DFT results

Ge4C in P-1, In substituting for Ge (site 4 of 4), 1 in 24
functional: SG4
average DOS within approximately ±0.4 eV of the Fermi level: 0.108 states/eV per atom

(10-10)-oriented trigonal Sc2Hf3N4 surface in P-3m1, 11.0 Å film
functional: SG4
work function Φ: 3.57 eV

(100)-oriented orthorhombic Mg2InBi surface in Pmmn, 10.6 Å film
functional: rev-vdW-DF2
remark: doubtful: the cells may differ in a second way, such as a distortion that only some of them made, so their differences needn't come from the stated change
average DOS within approximately ±0.2 eV of the Fermi level: 0.429 states/eV per atom

(11-20)-oriented trigonal InAuSb2 surface in P3m1, 6.4 Å film
functional: PBEsol+D3(BJ)
remark: doubtful: the gap is so narrow that the bands may be crossed or inverted
computed Eg^dir: 0.129 eV

cubic Fe2Pt in Fd-3m, point defect Fe(Pt)[0], 24-atom cell
functional: r²SCAN
average DOS within approximately ±0.4 eV of the Fermi level: 0.576 states/eV per atom
spin polarisation of the electronic states near the Fermi level: -55.31 %
net magnetic moment of the simulation cell (spin only): 49.92 μ_B
highest spin magnetic moment among all atomic sites: 3.141 μ_B

LaScNi2Sn2 in P-3m1, (10-10) surface, 11.5 Å film
functional: HSE
computed band gap Eg: 0.00 eV

orthorhombic SrPb2Se3 in Immm
functional: GGA-PBEsol
polycrystalline transverse sound velocity: 1.964 km s⁻¹
Debye temperature ΘD from the average sound velocity: 211.9 K

orthorhombic MnAl2 in Fddd, point defect C(i)[0], 24-atom cell
functional: GGA-PBEsol
average DOS within approximately ±0.4 eV of the Fermi level: 0.509 states/eV per atom
spin polarisation of the electronic states near the Fermi level: -51.21 %
net magnetic moment of the simulation cell (spin only): 5.766 μ_B
highest spin magnetic moment among all atomic sites: 1.562 μ_B